Computed values

Tm₃N₂ (P-3m1, trigonal) was studied in r2SCAN+rVV10, where its barrier to sliding equals 11.42 meV/Å² and its barrier to sliding, at the harder gap if there are two equals 11.42 meV/Å².

AgVP2Se6 (P1) was studied in r2SCAN+rVV10, where its barrier to sliding equals 1.81 meV/Å².

Within r2SCAN+rVV10, FeCaC (P4/nmm, tetragonal) is found to have a barrier to sliding of 9.62 meV/Å² and a barrier to sliding, at the harder gap if there are two of 9.62 meV/Å².

1T-vanadium disulfide was studied in r2SCAN+rVV10, where its barrier to sliding equals 3.08 meV/Å² and its barrier to sliding, at the harder gap if there are two equals 3.08 meV/Å².